According to r2SCAN, CaY2Rh3 (P4/mmm) has a bulk modulus of 96 GPa. At the r2SCAN level, rhombohedral BaRh2Zn (R3m) shows a reflectance dip wavelength of 440 nm and a reflectivity at the bottom of the spectral dip of 44 %. According to r2SCAN, cubic InPSc3 (Pm-3m) (remark: metallic, and in good metals electrons carry most of the heat) has a B/G of 1.43, a longitudinal speed of sound of 6.06 km s⁻¹, a transverse acoustic velocity of 3.64 km s⁻¹, an average speed of sound of 4.03 km s⁻¹, a θ_D of 420 K and a minimum lattice thermal conductivity κ_min of 0.91 W/(m K). At the r2SCAN level, orthorhombic HfKMnS3 (Cmcm) shows a magnitude of m_s(Mn) with SOC of 3.67 μB, a magnitude of m_s(Hf) with SOC of 0.18 μB and a total spin magnetization with SOC of 4.00 μB per formula unit.